First-principles data

| formula | symmetry | case | experiment | functional | remark | result |
|---|---|---|---|---|---|---|
| ordered Ba0.5Ca0.5AgZn | No. 164 | - | - | MS-B86bl | - | formation enthalpy -0.27 eV/atom |
| Ti3Mo3PdAl | R3 | - | - | r2SCAN meta-GGA | doubtful | 300 K lattice-scattering resistivity in the basal plane 215.2 uOhm cm; phonon-limited electrical resistivity ρc at 300 K 179.1 uOhm cm; λ 0.800; average distance an electron travels between collisions at 300 K 1.177 nm |
| ThNBr | No. 129 | -0.5% equibiaxial strain in (001) | - | DFT-LDA | doubtful: it relaxed to a cell whose proportions differ from the given one's by over 8% | lowest optical phonon frequency at Γ (imaginary shown as negative) 85.96 1/cm |
| TiRu4 intermetallic | No. 87 | - | - | DFT (PBEsol) | - | bulk resistivity at room temperature 37.0 uOhm cm |
| TiRu2 intermetallic | No. 227 | - | - | DFT (PBEsol) | - | Voigt-Reuss-Hill Poisson ratio ν_VRH 0.366; polycrystalline longitudinal sound velocity 6.089 km/s; polycrystalline transverse sound velocity 2.801 km/s; Debye temperature ΘD from the average sound velocity 382.1 K |
| ordered Hf0.5Zr0.5GeO4 | No. 119 | - | - | DFT (PBEsol) | - | lowest optical phonon frequency at Γ (imaginary shown as negative) 102.0 1/cm; ⟨ε∞⟩ 4.446; long-wavelength index of refraction (isotropic average) 2.108; birefringence (ne − no) 0.118 |
| TiIrCdAl intermetallic | No. 216 | - | - | DFT-LDA | - | calculated Eg^dir 0.910 eV |
| HfNbGaC | P-3m1 | - | - | r2SCAN+SOC | - | formation enthalpy -0.75 eV/atom |
| HgSb2 (mercury antimonide) | No. 98 | - | - | HSE12s | without LO-TO splitting | highest phonon wavenumber at q = 0 (without LO–TO splitting) 182 1/cm |
| ordered Zn0.25Hg0.75Te | No. 160 | - | - | r2SCAN meta-GGA | - | formation enthalpy -0.27 eV/atom |
| Rb3At2IBr3Cl3 | No. 8 | - | - | r2SCAN meta-GGA | - | CBM effective mass 0.93 m₀ |
| NbRuSi (niobium ruthenium silicide) | No. 187 | +1% equibiaxial strain in (10-10) | unstrained NbRuSi (TiFeSi type, oI36, Ima2): band gap = 0 eV (a metal, no gap) | MS1 | - | calculated band gap 0.00 eV |
| HgZn3Se2Te2 | R3m | -1% uniaxial strain along [1-100] | - | CAM-B3LYP+SOC | - | mean atomic volume 27.5 Å³/atom |
| K2Na2MgZn3P4 | Fmm2 | +3% uniaxial strain along [100] | - | DFT (PBEsol) | - | E_strained − E_unstrained 4.267 meV/atom; tension-positive uniaxial stress 2.088 GPa |
| CsAuHgTe2 (cesium gold mercury telluride) | No. 67 | - | - | DD-r2SCANH | - | calculated band gap 1.74 eV |
| CsLuO2 | R-3m | - | - | r2SCAN meta-GGA | - | lowest optical phonon frequency at Γ (imaginary shown as negative) 53.07 1/cm; mean κ_lat (T = 300 K) 7.180 W/m-K; 300 K lattice thermal conductivity (LTC) transverse to the c axis 8.539 W/m-K; c-axis component of the lattice thermal conductivity tensor at 300 K 4.462 W/m-K; orientation-averaged phonon thermal conductivity at 300 K for isotopically pure material 7.182 W/m-K |
| K5AuBr4 (potassium gold bromide) | No. 12 | at the lattice parameters of K5AuCl4 | - | DD-PBE0 | - | calculated band gap 5.32 eV |
| Zr5Mo | C2/m | - | - | HSE06 hybrid DFT | - | calculated band gap 0.00 eV |
| AuP2 (gold phosphide) | No. 14 | - | - | DFT (PBEsol) | without LO-TO splitting | highest phonon wavenumber at q = 0 (without LO–TO splitting) 452 1/cm |
| Sr2PtCu intermetallic | No. 160 | at the lattice parameters of Sr2NiCu | - | DFT (PBEsol) | - | near-Fermi-level density of states (DOS, window half-width ≈ 0.2 eV) 0.726 states/eV per atom; average Fermi velocity 4.082 10⁵ m/s |
| MgTiAu4 intermetallic | No. 65 | - | - | PET-OMAD-S (machine-learned potential) | - | formation enthalpy -0.51 eV/atom |
| BaPtSb2 | P2/m | - | - | DFT (PBEsol) | - | Voigt-Reuss-Hill Poisson ratio ν_VRH 0.290; polycrystalline longitudinal sound velocity 3.192 km/s; polycrystalline transverse sound velocity 1.735 km/s; Debye temperature ΘD from the average sound velocity 189.5 K |
| NaHSe | C2 | - | - | DFT (PBEsol) | - | mass per unit volume 2.307 g/cm^3; mean nearest-neighbor separation 1.963 angstrom; cell length c 7.635 angstrom; mean distance between the Se site and its first-shell neighbors 1.488 angstrom |
| GaSb2O4Br | No. 123 | - | - | MACE-MPA-0 (machine-learned potential) | - | lowest optical phonon frequency at Γ (imaginary shown as negative) -81.96 1/cm |
| CsNa2As (cesium sodium arsenide) | No. 225 | - | - | SOGGA | - | elastic tensor component C44 2.19 GPa; Voigt-Reuss-Hill Poisson ratio ν_VRH 0.380 |
| ordered Hg0.5Zn0.5Se | No. 33 | - | - | DFT-LDA | - | formation enthalpy -0.43 eV/atom |
| Ca4MgSe5 | R-3m | - | - | SevenNet-l3i5 (machine-learned potential) | - | formation enthalpy -1.85 eV/atom |
| Mg2Hg4Te3Se3 | P1 | - | - | DFT (PBEsol) | - | mean atomic volume 30.9 Å³/atom |
| TiCoIrAl intermetallic | No. 47 | - | - | PET-OMat-S (machine-learned potential) | - | formation enthalpy -0.73 eV/atom |
| ordered SrAg3Al1.5Ga0.5 | No. 187 | - | - | HSE06 hybrid DFT | - | mean atomic volume 21.1 Å³/atom |
| Ti4CN2 | I4/mmm | on the lattice of Hf4CN2 | - | HSE06 hybrid DFT | - | near-Fermi-level density of states (DOS, window half-width ≈ 0.2 eV) 0.537 states/eV per atom |
| Cs3AgAuCl2Br3 | No. 107 | - | - | r2SCAN meta-GGA | - | harmonic mean of the directional hole effective masses 2.599 m₀; max. Γ phonon freq. (computed cell) 187.2 1/cm |